Simulation summary

formula & system & functional & remark & result \\
\hline
InGaZnO$_{4}$ in a low-density amorphous state at 4.75 g/cm³ & O atom (bonded to 1 Ga and 2 Zn; 3.24 Å from the defect) at an O vacancy (charge +2; the missing O was bonded to 1 In, 1 Ga and 1 Zn; nearest metals Zn at 2.0 Å, In at 2.3 Å, Ga at 2.9 Å, Zn at 3.2 Å and Ga at 3.3 Å) & LAK on r2SCAN geometries & such values missed their lab check; a learned potential made the glass & NQCC C_Q for ¹⁷O 4.32 MHz \\
the aqueous cleavage of the Ge-Si bond of Ge(SiH3)(OH)2-SiH3 (a cluster model of SiGe) by OH⁻ & 3 further explicit waters, etchant at 1 mol/L, associative path & ωB97M-V/SMD//B3LYP-D4 & this method missed its lab check & E$_{elec}$(RC) rel. to isolated reactants -58.5 kJ/mol; electronic energy of the first saddle point (Ge–O bond making with H transfer) relative to the separated-reactant asymptote -30.0 kJ/mol; relative electronic energy of the first intermediate (adduct, separated reactants = 0) -55.7 kJ/mol; electronic energy of the second saddle point (Ge-Si breaking) relative to the separated-reactant asymptote -2.3 kJ/mol; electronic energy of the second intermediate (bond cleaved, new group on the central atom) relative to the separated reactants -0.9 kJ/mol; relative electronic energy of TS3 (H transfer, separated reactants set to zero) 20.0 kJ/mol \\
t-Hf$_{0.5}$Zr$_{0.5}$O$_{2}$:Sr (P42/nmc) with 6.25% Sr on the cation sublattice and 3.12% charge-compensating V_O on the O sublattice & +2% biaxial strain relative to the polar phase's (111) plane, lowest-energy orientation for this phase, one Hf$_{15}$Zr$_{15}$Sr$_{2}$O$_{62}$ SQS cell & r2SCAN+rVV10 & the tetragonal cell is distorted, and is tetragonal only on average & crystallographic density 7.885 g/cm3; effective phonon frequency of the polar modes 245 cm-1 \\
amorphous gallium zinc oxide with an atomic Ga:Zn ratio of 2:1 & Ga atom (bonded to 4 O at 1.86 to 1.89 Å), defect-free quenched configuration #1 & r2SCAN with semicore states & such values missed their lab check; a learned potential made the glass & ⁷¹Ga quadrupolar coupling constant C_Q -15.1 MHz \\